{"compound": "SrCaGaTaO6", "space_group": "I-4", "method": "LDA (VWN)", "remark": "doubtful: it includes the strain energy of another functional's geometry", "E_mix (ref. Sr2GaTaO6 and Ca2GaTaO6, both I4/m) [meV per atom]": 4.500}